Simulation summary

Within HSE06, F_i in a-In-Ga-Zn-O (In:Ga:Zn = 1:2:1) (fluoride site at q = -1, F–Ga bond lengths 1.90 and 2.10 Å, Fermi level at the CBM, referenced to ½F2) (remark: a learned potential made the glass; not checked against measurements; one site in one model; includes a lasting rearrangement of the glass) is found to have a formation energy at charge -1 of -3.38 eV. SiMe3(NHSiMe3) adsorbed on bare Ta(110) (molecular adsorbate, areal density 0.81 nm⁻²) was studied in r2SCAN+rVV10, where its total Bader charge summed over the adsorbate atoms, net of nuclear charge equals -0.20 e and its Φ(with adsorbate) − Φ(without adsorbate) equals -1.60 eV. Within DD-PBE0 on HSE06 geometries, Al on Si's site next to interstitial Co in diamond cubic Si [Fd-3m] (charge 0, spin 1, about C3v symmetry, nucleus: Si with 3 Si at 2.35 Å, 1 Al at 2.47 Å and 1 Co at 2.70 Å, 2.7 Å from the atom with the most spin, mean of 3 alike) is found to have a spin density integrated over the atom's Voronoi cell of 0.020 electrons. Within r2SCAN, an In atom (bonded to 5 O; 3.31 Å from the defect) at an O vacancy (charge +2; the missing O was bonded to 3 In and 1 Ga; nearest metals Ga at 2.1 Å, In at 2.4 Å, In at 2.6 Å, Ga at 3.2 Å and In at 3.3 Å) in amorphous In-Ga oxide (In:Ga = 2:1) (remark: not checked against measurements; a learned potential made the glass; without the cell's charged background, about 0.2 eV higher per unit of positive charge; with the core hole its sign may differ) is found to have an initial-state In 1s binding energy relative to the average for indium in the defect-free film of 0.52 eV and an initial-state ΔBE(In 1s) vs. the same atom without the defect of 0.18 eV. An O atom (neighbours Ga at 1.84 Å (which has 4 O), Ga at 1.84 Å (3 O), Zn at 1.96 Å (4 O); 2.39 Å from the defect) at an O vacancy holding one H (charge -1; as H on metal; the missing O was bonded to 3 Ga; nearest metals Ga at 1.8 Å, Ga at 2.4 Å, Ga at 2.5 Å, Ga at 2.6 Å and Zn at 3.0 Å) in gallium zinc oxide (amorphous, 2 Ga per 1 Zn) was studied in HSE06 on r2SCAN geometries (remark: such values missed their lab check; a learned potential made the glass; metals trap two of the electrons, and in HSE06 such forms are almost never as stable as charge +1), where its ¹⁷O quadrupole coupling constant (C_Q) equals 5.49 MHz and its EFG asymmetry parameter η equals 0.44. Within ωB97X-D3(BJ), gaseous Hmmp⁺ (doublet, cation of: 1-methoxy-2-methyl-2-propanol) is found to have a lowest Hirshfeld spin population among the CH3 groups of 0.03, a highest Hirshfeld spin density on any one CH3 group of 0.06, a Hirshfeld spin on the O not bound to H of 0.23, a Hirshfeld spin density on the CH2 group of 0.27, a Hirshfeld spin on the C not bound to H of 0.21 and a Hirshfeld spin density on the OH group of 0.16. Within PBEsol on rescaled r2SCAN geometries, an isolated [110] nanowire with a diameter of 1.69 nm, made of iridium (Ir) [Fm-3m] (43 atoms per unit cell, T = 300 K, transport along the wire axis) (remark: not checked against measurements; the k-mesh may miscount a channel) is found to have a ballistic Landauer conductance at μ − EF = -0.2 eV of 46.9 G₀, a ballistic Landauer conductance at μ − EF = -0.1 eV of 43.6 G₀, a ballistic Landauer conductance at μ − EF = +0.1 eV of 44.2 G₀ and a ballistic Landauer conductance at μ − EF = +0.2 eV of 41.4 G₀. the gas-phase DEA reaction WO2F + e⁻ → WOF⁻ + O was studied in r2SCAN-D4//ωB97X-D3(BJ) (remark: not checked against measurements; a ground state's spin is unsure), where its thermochemical onset at 0 K equals 5.92 eV. A nitrogen-for-oxygen substitution in θ-aluminum(III) oxide [C2/m] (charge 0, spin 1/2, on the O site with 3 Al at a mean 1.79 Å, about Cs symmetry, nucleus: Al with 3 O at 1.75 to 1.79 Å and 1 N at 1.82 Å, 1.82 Å from the atom with the most spin, mean of 2 alike) was studied in r2SCAN on HSE06 geometries (remark: the isotropic part lacks core polarization), where its ²⁷Al isotropic hyperfine coupling constant equals -36.6 MHz and its ²⁷Al anisotropic hyperfine constant b (A∥ = a + 2b) equals -0.70 MHz. The etch step (*O)2SiF2 + HF(g) → (*O)SiF3 + *OH (HF breaking the Si-O back bond, with a neighbouring group of the surface as the proton's relay; once the site has reacted with 1 HF) on amorphous SiO2 with 4.1 OH per nm² (at a site where one Si atom starts bonded to F at 1.57, F at 1.57, O at 1.61, O at 1.61 Å, 1.45 nm² cell) was studied in HSE06-D3(BJ)//r2SCAN+rVV10 (remark: r2SCAN+rVV10 missed its lab check on barriers; a higher saddle may lie on the way; one patch of a glass that a learned potential made; one site of one small amorphous model; the surface is metastable, as it has a lower form), where its intrinsic activation energy (relative to the adsorbed reactant) equals 1.88 eV, its ΔETS (relative to the separated reactants) equals 1.15 eV and its reverse activation energy equals 1.64 eV. Within PBEsol on rescaled r2SCAN geometries, an isolated [110] nanowire with a diameter of 0.78 nm, made of niobium monophosphide (NbP) [I4_1md] (modeled as a periodic Nb7P7 cell of 14 atoms) (remark: this method missed its lab check on elements' work functions) is found to have an electron work function of 4.07 eV. An O atom (bonded to 2 In and 1 Ga; 3.08 Å from the defect) at an O vacancy (charge +2; the missing O was bonded to 4 In; nearest metals In at 2.0 Å, In at 2.3 Å, In at 2.4 Å, In at 2.4 Å and Ga at 3.3 Å) in a-In–Ga–Zn–O with cation ratio In:Ga:Zn = 3:1:2 was studied in r2SCAN (remark: such values missed their lab check; a learned potential made the glass; includes a lasting rearrangement of the glass), where its ¹⁷O quadrupole coupling constant (C_Q) equals 4.60 MHz and its EFG asymmetry parameter η equals 0.41. Within DD-PBE0 on r2SCAN geometries, interstitial Mg in OH-containing a-SiO2 at one OH group per six Si (charge state 0, averaged over the lowest-energy site in each cell) (remark: not checked against measurements; the glass is a bond-switching model) is found to have an E_sol vs. isolated Mg atom of -2.04 eV. Hydrogen interstitial migration in titanium monoaluminide (TiAl) [P4/mmm] (quantum tunneling not included, direction of highest diffusivity, lying in the (001) plane, H2 pressure of 1 bar, extrapolated from the dilute limit neglecting compound formation) was studied in r2SCAN + harmonic transition-state theory (remark: not checked against measurements; run without spin, though r2SCAN would give the crystal moments), where its log10 P (permeability in atoms/m/s, T = 400 °C) equals 15.7 and its log10 P (permeability in atoms/m/s, T = 800 °C) equals 17.0. the reaction NH3* → NH2* + H* on Mo(110) precovered with 2.3 (Cp) per nm² (1.75 nm² cell) was studied in harmonic transition-state theory on RPBE//rev-vdW-DF2 (remark: any barrier to entering the layer is left out), where its log10(sr) at 300 °C, with sr the reactive sticking coefficient without blocking by the layer equals -7.8. an extra Pt atom in amorphous Ta2N (relaxed from the largest voids, mean over sites) was studied in PBEsol on r2SCAN geometries (remark: the same calculation in r2SCAN missed its lab check; a learned potential made the glass; other atoms move most in some hops; some hops don't start from their lowest state; single hops understate the barrier to diffusion), where its lowest single-hop migration barrier equals 2.04 eV and its solution energy at the saddle point of the lowest-barrier hop, relative to bulk Pt equals 0.97 eV.